At the WC level, BaZrPb2O6 (space group #99) (remark: doubtful: it includes the strain energy of another functional's geometry) shows an enthalpy of formation of -2.13 eV atom⁻¹.
At the PET-OMat-S (machine-learned potential) level, Hf3Pb (space group #223) shows an enthalpy of formation of 0.01 eV atom⁻¹.
At the RPA@r2SCAN level, calcium indium sulfide (space group #97) shows an enthalpy of formation of -1.21 eV atom⁻¹.
At the DFT-r2SCAN level, lithium hexafluorotantalate (space group #132) shows an enthalpy of formation of -3.42 eV atom⁻¹.
According to BLYP, YMn2B6 (space group Immm) (remark: doubtful: it includes the strain energy of another functional's geometry) has an enthalpy of formation of -0.49 eV atom⁻¹.
At the vdW-DF-cx level, La2ZnPtO6 (space group #14) (remark: doubtful: it includes the strain energy of another functional's geometry) shows an enthalpy of formation of -2.43 eV atom⁻¹.
According to DFT-r2SCAN, La3GeN2 (space group #139) has an enthalpy of formation of -1.22 eV atom⁻¹.
At the DFT-PBEsol level, ZnCu2GeSe4 (space group I-4) shows an enthalpy of formation of -0.34 eV atom⁻¹.